First-principles data

According to rev-vdW-DF2, subsurface interstitial O under the W(110) surface (the most weakly bound atom of an adsorbed layer of 10.5 O atoms/nm² (6 per cell), with the others left on the surface, most stable site 2.15 to 4.3 Å deep) has a vibrational frequency of O in the fixed host (lowest of three modes) of 430 cm⁻¹, a vibrational frequency of O in the fixed host (middle of three modes) of 660 cm⁻¹ and a vibrational frequency of O in the fixed host (highest of three modes) of 757 cm⁻¹.